First-principles data

r²SCAN run on ScZr3Co8 (R3m) finished: modulus of elasticity in shear = 74.8 GPa, modulus of elasticity in tension = 194 GPa, Poisson ratio (ν) = 0.30, volumetric mass density = 7.90 g/cm³, bulk modulus = 159 GPa, universal anisotropy index A^U = 0.41
r²SCAN run on ZrRu2P2 (I4/mmm) finished: modulus of elasticity in shear = 101 GPa, modulus of elasticity in tension = 264 GPa, Poisson ratio (ν) = 0.31, volumetric mass density = 8.08 g/cm³, bulk modulus = 226 GPa, universal anisotropy index A^U = 0.51
r²SCAN run on devitrite (Na2Ca3Si6O16) finished: modulus of elasticity in shear = 39.6 GPa, modulus of elasticity in tension = 101 GPa, Poisson ratio (ν) = 0.27, volumetric mass density = 2.74 g/cm³, bulk modulus = 71.1 GPa, universal anisotropy index A^U = 0.73
r²SCAN run on La3ONS2 (#12) finished: modulus of elasticity in shear = 36.5 GPa, modulus of elasticity in tension = 93.1 GPa, Poisson ratio (ν) = 0.27, volumetric mass density = 5.24 g/cm³, bulk modulus = 62.7 GPa, universal anisotropy index A^U = 0.98